thermal-mode ALD of WSi₂, step 1 W(CO)₆, step 2 SiCl₄, step 3 H₂, on the Si-terminated tetragonal WSi₂(112) growth surface, doses: 10 Pa for 2 s then 100 Pa for 10 s then 100 Pa for 10 s, with 5 s purges by a mean-field microkinetic model on RPBE//rev-vdW-DF2 (worse than guessing on published processes) (remark: this model missed its lab check; growth from the precursor alone may be false; the model has no sink for the precursor's carbon, so any that stays limits growth; no growth of WSi2; that may be false, as this functional puts deposition too far uphill) → net Si growth per cycle (100 °C) 0.00 atoms/nm², net W growth per cycle (100 °C) 0.00 atoms/nm², net Si growth per cycle (200 °C) 0.00 atoms/nm², net W growth per cycle (200 °C) 0.00 atoms/nm², net Si growth per cycle (300 °C) 0.00 atoms/nm², net W growth per cycle (300 °C) 0.00 atoms/nm²
TaSi₂-on-TaSi₂(101̄2) thermal ALD (Si termination, Ta(N(CH₃)₂)5 first, SiCl₄ second, H₂ third), doses: 10 Pa for 2 s then 100 Pa for 10 s then 100 Pa for 10 s, with 5 s purges by a mean-field microkinetic model on optB88-vdW//rev-vdW-DF2 (worse than guessing on published processes) (remark: this model missed its lab check; the model has no sink for the precursor's carbon, so any that stays limits growth; saturation is unsure, as dense layers rebuild the surface; no growth of TaSi2, with solid Si3N4 favoured; that may be false, as this functional puts deposition too far uphill) → net Si growth per cycle (100 °C) 0.00 atoms/nm², net Ta growth per cycle (100 °C) 0.00 atoms/nm²
thermal atomic layer deposition of TiSi₂ from TiF₄ and then SiH₃N(CH₃)₂ on the silicon-terminated C54-TiSi₂(111) surface, doses: 10 Pa for 2 s then 100 Pa for 10 s, with 5 s purges by a mean-field microkinetic model on RPBE//rev-vdW-DF2 (worse than guessing on published processes) (remark: this model missed its lab check; some by-products' volatility is assumed; saturation is unsure, as dense layers rebuild the surface; no growth of TiSi2; that may be false, as this functional puts deposition too far uphill) → net Si growth per cycle (200 °C) 0.00 atoms/nm², net Ti growth per cycle (200 °C) 0.00 atoms/nm², net Si growth per cycle (300 °C) 0.00 atoms/nm², net Ti growth per cycle (300 °C) 0.00 atoms/nm², net Si growth per cycle (400 °C) 0.00 atoms/nm², net Ti growth per cycle (400 °C) 0.00 atoms/nm²